First-principles data

[transition-state theory on rev-vdW-DF2//r2SCAN+rVV10] amorphous SiO₂ with 4.1 OH/nm², Hf(NO3)4 adsorbed on a full inhibitor layer of (dimethylamino)trimethylsilane (bound by SiMe3(NMe2) + H* → SiC3H9* + C2H7N; 2.8 per nm²), less one molecule per cell,, 1.45 nm² cell, gas at 10 Pa (remark: not checked against measurements; one patch of a glass that a learned potential made; the slab has a lower form; with estimated vibrations): log10 of the equilibrium fractional coverage by the intact molecule at 250 °C, ignoring reactions = -8.9